Simulation summary

r2SCAN+rVV10 run on BaSrBe4N4 (space group P4/nbm) finished: ΔE_f = -1.23 eV per atom
r2SCAN run on orthorhombic Mn3B4 (manganese boride) (space group Immm) finished: ΔE_f = -0.39 eV per atom [experimental value: formation enthalpy -236.4 kJ/mol (orthorhombic, 298 K)]
PBEsol run on hexagonal Hf12Pb5B6Bi4 (space group P-62m) finished: ΔE_f = -0.43 eV per atom
r2SCAN+rVV10 run on monoclinic PtTe8 (platinum telluride) (space group C2/m) finished: ΔE_f = -0.11 eV per atom
r2SCAN+rVV10 run on orthorhombic intermetallic MoGaAl (space group Cmcm) finished: ΔE_f = -0.25 eV per atom
r2SCAN+rVV10 run on orthorhombic GaAl3Sb2As2 (space group Pmn21) finished: ΔE_f = -0.36 eV per atom
r2SCAN run on tetragonal intermetallic PtZn3 (space group I4/mmm) finished: ΔE_f = -0.44 eV per atom
r2SCAN run on monoclinic NaY5W12O32 (sodium yttrium tungsten oxide) (space group Pm) finished: ΔE_f = -2.56 eV per atom
r2SCAN run on Zr3Ru2Pb2 (space group I4/mmm) finished: ΔE_f = -0.38 eV per atom
r2SCAN+rVV10 run on tetragonal HgZn3O4 (mercury zinc oxide) (space group I-4m2) finished: ΔE_f = -1.28 eV per atom
r2SCAN+rVV10 run on monoclinic NaGaTe2 (sodium gallium telluride) (space group C2/c) finished: ΔE_f = -0.68 eV per atom
r2SCAN run on monoclinic La4Nd2O9 (lanthanum neodymium oxide) (space group C2/m) finished: ΔE_f = -3.65 eV per atom